Computed values

Q: What does r2SCAN+rVV10 give for a surface Pt atom (bonded to 9 Pt, and to C and Co of the adsorbate; 0.3 Å above the adsorbate-free surface's top heavy atom) beside the adsorbed product of the step CoCp(CO)2 → Co(C5H5)(CO)* + CO* on adsorbate-free Pt (111) facet (surface concentration Γ = 0.94 nm⁻²) (remark: not fully relaxed in its magnetic state; the product may have lower forms)?
A: The shortest bond length Pt-Pt is 2.79 Å, the longest bond length Pt-Pt is 2.97 Å, the bond length Pt-C (to the adsorbate) is 2.02 Å and the bond length Pt-Co (to the adsorbate) is 2.64 Å.